Simulation summary

W₂NiAl₃ (space group R-3m, #166) / AM05 / mean density of states in a window of roughly ±0.4 eV centred on EF: 0.371 states/eV per atom
Ca₈SnGeP₂ (space group I4/mmm, #139), P = 1 GPa / LDA / mean density of states in a window of roughly ±0.4 eV centred on EF: 0.388 states/eV per atom
NiGe₂ (space group Pnnm, #58) / LDA / mean density of states in a window of roughly ±0.4 eV centred on EF: 0.393 states/eV per atom / maximum zone-centre phonon frequency ω_max of the modelled cell: 282.3 cm⁻¹
Mg₃Hg₃Zn₂O₈ (space group P4mm, #99) / r²SCAN / mean density of states in a window of roughly ±0.4 eV centred on EF: 0.062 states/eV per atom
Ti₁₀CdIn (space group C2/m, #12), -3% uniaxial strain parallel to [100] / r²SCAN+rVV10 / mean density of states in a window of roughly ±0.4 eV centred on EF: 1.232 states/eV per atom
Cd₂SnPbSb₄ (space group I-4, #82) / revTPSS / mean density of states in a window of roughly ±0.4 eV centred on EF: 0.138 states/eV per atom
MoNbS₂Se₂ (space group Amm2, #38) / HSE06+D3(BJ) / mean density of states in a window of roughly ±0.4 eV centred on EF: 0.390 states/eV per atom
Pt₄Pd₆LiAu (space group I4/mmm, #139) / PBEsol+SOC / mean density of states in a window of roughly ±0.4 eV centred on EF: 1.188 states/eV per atom
La3Y3Hg3Mg2Al (space group Imm2) / r²SCAN+SOC / mean density of states in a window of roughly ±0.4 eV centred on EF: 0.805 states/eV per atom
YLuH4 (space group P4/mmm), 1 + 1 superlattice / rMS-RPBEl / mean density of states in a window of roughly ±0.4 eV centred on EF: 0.205 states/eV per atom
TaTi5C3N3 (space group P4mm) / MS-B86bl / mean density of states in a window of roughly ±0.4 eV centred on EF: 0.318 states/eV per atom
VNbWC₃ (space group I4mm, #107) / rev-vdW-DF2 / mean density of states in a window of roughly ±0.4 eV centred on EF: 0.513 states/eV per atom
VS₂ (space group P4₂/mnm, #136) / BEEF-vdW / mean density of states in a window of roughly ±0.4 eV centred on EF: 0.867 states/eV per atom
bcc Au / WC / mean density of states in a window of roughly ±0.4 eV centred on EF: 0.286 states/eV per atom
Ti₆Nb₃NiPd₂ (space group Cmmm, #65), +2.25% [100]/[001] shear strain / BLYP / mean density of states in a window of roughly ±0.4 eV centred on EF: 1.061 states/eV per atom
Mo2B (space group P-31m) / PBEsol / mean density of states in a window of roughly ±0.4 eV centred on EF: 0.529 states/eV per atom / isotropic shear modulus μ (Hill approximation): 136.2 GPa / Young's modulus (Voigt–Reuss–Hill average): 349.9 GPa / elastic stiffness c11: 430.1 GPa / elastic stiffness c12: 173.6 GPa / elastic stiffness c13: 200.3 GPa
ZrTiTa₂Si₂ (space group I4mm, #107) / r²SCAN / mean density of states in a window of roughly ±0.4 eV centred on EF: 0.513 states/eV per atom / maximum zone-centre phonon frequency ω_max of the modelled cell: 392.9 cm⁻¹
Ga4AlP2Bi3 (space group Cm) / LDA / mean density of states in a window of roughly ±0.4 eV centred on EF: 0.073 states/eV per atom
InBiS₂ (space group C2/m, #12), P = 4 GPa / HSE06 / mean density of states in a window of roughly ±0.4 eV centred on EF: 0.117 states/eV per atom
Ti₅S₄ (space group I4/m, #87) / HSE06 / mean density of states in a window of roughly ±0.4 eV centred on EF: 0.533 states/eV per atom
La₂Zn₂GeSn (space group Amm2, #38) / HSE06 / mean density of states in a window of roughly ±0.4 eV centred on EF: 0.527 states/eV per atom
IrNi₂Cu (space group P4/mmm, #123) / PBEsol / mean density of states in a window of roughly ±0.4 eV centred on EF: 1.239 states/eV per atom / maximum zone-centre phonon frequency ω_max of the modelled cell: 277.3 cm⁻¹
LiSeS₇ (space group Cm, #8) / HSE06+D3(BJ) / mean density of states in a window of roughly ±0.4 eV centred on EF: 0.198 states/eV per atom / E_mix (ref. LiSe₈ and LiS₈, both C2/m): -1.637 meV/atom
Ag₂P (space group Fm-3m, #225) / HISS / mean density of states in a window of roughly ±0.4 eV centred on EF: 0.375 states/eV per atom / maximum zone-centre phonon frequency ω_max of the modelled cell: 244.9 cm⁻¹
Ba₂CaGaO (space group P4/mmm, #123) / r²SCAN / mean density of states in a window of roughly ±0.4 eV centred on EF: 0.466 states/eV per atom / maximum zone-centre phonon frequency ω_max of the modelled cell: 396.5 cm⁻¹
Zr6Al3CN2 (space group C2/m) / HSE12s / mean density of states in a window of roughly ±0.4 eV centred on EF: 0.294 states/eV per atom
Mg₃Cd₃Pt₄Au₂ (space group I4/mmm, #139) / MS0 / mean density of states in a window of roughly ±0.4 eV centred on EF: 0.277 states/eV per atom
Sr₂Ru₄SiGe₃ (space group Amm2, #38) / HISS / mean density of states in a window of roughly ±0.4 eV centred on EF: 0.159 states/eV per atom / E_mix (ref. SrRu₂Ge₂ and SrRu₂Si₂, both I4/mmm): -4.583 meV/atom
Ti₂PSe₂ (space group C2/m, #12) / vdW-DF3-opt1 / mean density of states in a window of roughly ±0.4 eV centred on EF: 0.392 states/eV per atom
Zr₈Fe₃Ni (space group P422, #89) / HSE06 / mean density of states in a window of roughly ±0.4 eV centred on EF: 0.635 states/eV per atom
Ca₂LaYZn₂ (space group Pm, #6) / HSE06 / mean density of states in a window of roughly ±0.4 eV centred on EF: 0.814 states/eV per atom / E_mix (ref. CaLaZn and CaYZn, both I4mm): 11.33 meV/atom
Zn₃Al (space group Pm-3m, #221) / HSEsol+SOC / mean density of states in a window of roughly ±0.4 eV centred on EF: 0.254 states/eV per atom